DFT results

Hf3InN (space group Cmcm), Si dopant on an In site, 1 out of 6
functional: HSE12s
density of states N(E) averaged over approximately E_F ± 0.4 eV: 0.389 states/eV per atom

Ni3Fe (space group P4/nmm), (100) surface, 3.7 Å film
functional: SOGGA
vacuum work function: 4.38 eV

trigonal GST147, Mo dopant on a Sb site (site 2 of 2), 1 out of 12
functional: N12-SX
calculated largest energy gap near the Fermi level: 0.487 eV
calculated occupied-unoccupied gap: 0.487 eV
total spin magnetic moment of the cell: 3 μ_B
largest on-site spin moment: 2.270 μ_B
experiment: GeSb4Te7 (amorphous): optical gap 0.5 eV (film, optical transmission)

CsVSe2 (space group C2/c)
functional: r²SCAN
average volume per atom: 35.0 Å³/atom

H2CuFe2As2O10 (space group P-1), neutral Cu self-interstitial, 34-atom cell, chemical potentials of the pure elements
functional: GGA-PBEsol
remark: not the ground state; doubtful
defect formation energy: 0.55 eV

Li2PdTeO6 (space group R3), neutral Te-on-Pd antisite, periodic cell with 40 atoms
functional: mTASK
calculated largest energy gap near the Fermi level: 1.534 eV
calculated occupied-unoccupied gap: 1.534 eV

FrAsSe3 (space group P21), neutral Se-on-As antisite, periodic cell with 30 atoms
functional: DD-RSH-CAM
remark: doubtful
calculated largest energy gap near the Fermi level: 1.457 eV

LiLaSn2 (space group Cmcm), Lu dopant on a La site, x_Lu = 25%
functional: HSEsol
remark: doubtful: the cells may differ in a second way, such as a distortion that only some of them made, so their differences needn't come from the stated change
density of states N(E) averaged over approximately E_F ± 0.4 eV: 0.211 states/eV per atom

Zr6CN2 (space group P-31m), neutral vacancy on the Zr sublattice, 27-atom cell, chemical potentials of the pure elements
functional: LDA
remark: doubtful: it includes the strain energy of another functional's geometry
defect formation energy: 4.09 eV

vanadium tetraphosphide(001) (space group C2/m), 19.5 Å thick film
functional: r²SCAN
γ_surf: 1.45 J/m2

Mn3BeSe4 (space group P-43m)
functional: r²SCAN
remark: not the ground state
average volume per atom: 23.5 Å³/atom

SrAs2O6 (space group P63/mcm), (10-11) surface, 5.9 Å film
functional: GGA-PBEsol
E_vac − E_CBM: 4.04 eV